Simulation summary

1. SiGe(110) deposited on CaMg2Sb2(0001): r2SCAN+rVV10 work of separation 0.982 J/m^2, closest atomic contact across the interface 2.52 Å, potential step due to the interface dipole 1.51 eV
2. P-3m1 PtSe2(0001) on Im-3m V(110), fit 2: r2SCAN+rVV10 work of separation 2.46 J/m^2, closest atomic contact across the interface 2.38 Å, contact potential difference 0.0291 eV
3. SrP3 (C2/m): r2SCAN+rVV10 bulk elastic modulus 54 GPa
4. K2SO4(010)/Cu2O(110) heterojunction: r2SCAN+rVV10 with HSE06 band edges band offset VBM(K2SO4) − VBM(Cu2O) -3.50 eV, band offset CBM(K2SO4) − CBM(Cu2O) 2.13 eV
5. Fm-3m Ag(111) on R-3 NiTiO3(0001): r2SCAN+rVV10 closest atomic contact across the interface 2.67 Å, potential step due to the interface dipole 0.401 eV
6. film of Al(111) on Si2N2O(010), coincidence cell 3: r2SCAN+rVV10 with HSE06 band edges (remark: this method failed a lab check: a barrier's change between two metals on one substrate) Schottky barrier to the conduction band 4.13 eV, Schottky barrier to the valence band 2.52 eV
7. NiAl(110) on YAlO3(100) (orthorhombic perovskite structure): r2SCAN+rVV10 (remark: this method failed a lab check: a work of adhesion's change between two substrates) work of separation 1.47 J/m^2, W_adh (upper limit 2 × metal surface energy) 1.47 J/m^2, wetting angle 105 °
8. ThOSe(001) deposited on BaSnO3(100), coincidence cell 3: r2SCAN+rVV10 work of separation 0.864 J/m^2, closest atomic contact across the interface 2.05 Å, potential step due to the interface dipole 1.16 eV
9. Cmcm ZrSi2(010) on P63/mmc InSe(0001): r2SCAN+rVV10 closest atomic contact across the interface 2.71 Å, potential step due to the interface dipole -0.238 eV
10. GaGeO3 (P2_1/c): derived from HSE06 and from an estimate of the branch point (r2SCAN) shifted BPE referenced to the bottom of the conduction band -1.936 eV
11. SbI3 on BiOBr: HSE06 with r2SCAN's spin-orbit shift calculated band gap E_g of BiOBr 3.08 eV, calculated band gap E_g of SbI3 2.42 eV
12. R-3m GeSb2Te4(0001) on Fm-3m SrF2(111): r2SCAN+rVV10 work of separation 0.259 J/m^2, closest atomic contact across the interface 3.71 Å, potential step due to the interface dipole -0.201 eV
13. GaTa4C3 (P6_3/mmc), wavelength: 633, thickness: 10: r²SCAN b* component in CIE L*a*b* color space 2, C*_ab 4, flat-surface solar absorptance 44 %, light transmittance τ_v of a layer of thickness 10 nm under daylight illumination 13 %, width of the photon-energy range with indefinite permittivity 0.00 eV, reflectance contrast between polarisations at 633 nm 7 points
14. AlInP2(100) [zincblende (110)]/V2Se9(110) heterojunction: r2SCAN+rVV10 with HSE06 band edges band offset VBM(AlInP2) − VBM(V2Se9) 0.169 eV, band offset CBM(AlInP2) − CBM(V2Se9) 0.823 eV
15. Fm-3m LiCl(100) on P42/mcm AgTaF6(001): r2SCAN+rVV10 work of separation 0.543 J/m^2, closest atomic contact across the interface 2.01 Å, potential step due to the interface dipole 0.217 eV
16. film of NbB2(10-11) on cubic CsPbBr3(100): r2SCAN+rVV10 with HSE06 band edges (remark: this method failed a lab check: a barrier's change between two metals on one substrate) Schottky barrier to the valence band 0.873 eV
17. Ba0.5Pb0.5TiO3/KTaO3 interface, coherently strained to (001)-oriented LaScO3: a dielectric-dependent hybrid with spin–orbit coupling (remark: this method failed a lab check: barrier for electrons) band offset CBM(KTaO3) − CBM(Ba0.5Pb0.5TiO3) 0.306 eV
18. P6/mmm TaB2(0001) on P63mc CdS(10-10): r2SCAN+rVV10 closest atomic contact across the interface 2.46 Å, potential step due to the interface dipole -0.0855 eV
19. Fm-3m MgS(100) on P42/mnm SnO2(100): r2SCAN+rVV10 with HSE06 band edges band offset VBM(MgS) − VBM(SnO2) 2.74 eV, band offset CBM(MgS) − CBM(SnO2) 3.72 eV
20. SiO2(001) [P4_12_12] deposited on rhombohedral InSe(0001): r2SCAN+rVV10 work of separation 0.645 J/m^2, closest atomic contact across the interface 2.09 Å, potential step due to the interface dipole 2.40 eV
21. film of Nb2Se3(10-1) on Ag2SiS3(001): r2SCAN+rVV10 with HSE06 band edges (remark: this method failed a lab check: a barrier's change between two metals on one substrate) Schottky barrier to the conduction band 1.48 eV, Schottky barrier to the valence band 1.03 eV
22. ScPO4(110)/rhombohedral Ga2O3(01-12) heterojunction: r2SCAN+rVV10 with HSE06 band edges band offset VBM(ScPO4) − VBM(Ga2O3) -0.527 eV, band offset CBM(ScPO4) − CBM(Ga2O3) 1.55 eV
23. bilayer Ta3SiTe6: r2SCAN+rVV10 interfacial normal stiffness 61.7 GPa/nm, interlayer shear force constant per unit area 17.8 GPa/nm, z_min(upper-layer nuclei) − z_max(lower-layer nuclei) 3.31 Å
24. IrO2(100) deposited on Nb3Sn(110): r2SCAN+rVV10 work of separation 6.64 J/m^2, closest atomic contact across the interface 1.96 Å, contact potential difference 2.31 eV